Task: estimate the HSE06 on r²SCAN geometries result for an O atom (bonded to 2 In and 2 Zn; 3.47 Å from the defect) at an O vacancy (charge +2; the missing O was bonded to 2 Ga and 1 Zn; nearest metals Ga at 1.9 Å, Zn at 1.9 Å, Ga at 2.0 Å, Zn at 3.2 Å and Zn at 3.3 Å) in InGaZnO$_{4}$ quenched into the amorphous state at 3 K ps⁻¹ (remark: such values missed their lab check; a learned potential made the glass).
Answer: ¹⁷O quadrupolar coupling constant C_Q -2.40 MHz